First-principles data

zinc-blende CdS (space group F-43m), In on Cd's site
functional: r2SCAN with HSE06 band edges
remark: a further charge may be stable; this method missed its lab check
highest stable charge state: 1 e
minimum stable charge q_min: 0.00 e

dissociative electron attachment to gas-phase Ni(CO)(PH₃) producing Ni(CO)⁻ and PH₃
functional: B2GP-PLYP-D3(BJ)//ωB97X-D3(BJ)
remark: not checked against measurements
thermodynamic energy threshold E_thr at 0 K: 1.01 eV

dissociative electron attachment to gas-phase AlCl₂(NCO) forming NCO⁻ and AlCl₂
functional: CCSD(T)//ωB97X-D3(BJ)
remark: not checked against measurements
thermodynamic energy threshold E_thr at 0 K: 1.64 eV

a-HfO₂ with an OH site density of 6.7 sites/nm², HfI4 adsorbed on a full inhibitor layer of butylphosphonic acid (bound by BuPO3H2 + OH* → PC4H10O3* + H2O; 3.3 per nm²), less one molecule per cell,, 1.19 nm² periodic slab model
functional: HSE06-D3(BJ)//r2SCAN+rVV10
remark: not checked against measurements; one patch of a glass that a learned potential made
adsorption energy of the intact molecule, negative when bound: -2.03 eV